Calculated properties

| crystal | symmetry | case | functional | computed bandgap energy [eV] |
|---|---|---|---|---|
| Sn<sub>2</sub>Si | Imma | - | HSE06 | 0.00 |
| MoK<sub>3</sub>O<sub>3</sub>F<sub>3</sub> | R3 | - | LDA | 4.24 |
| YLiSe<sub>2</sub> | R3m | - | SG4 | 1.39 |
| SnAlAgS<sub>4</sub> | I-4 | (001) biaxial strain, ε<sub>∥</sub> = +1.6%, ε<sub>⊥</sub> = 0 | B1WC | 2.60 |